Calculated properties

Task: estimate the DFT (r2SCAN) result for ZrTi2C (space group Cm).
Answer: volume 16 Å³ per atom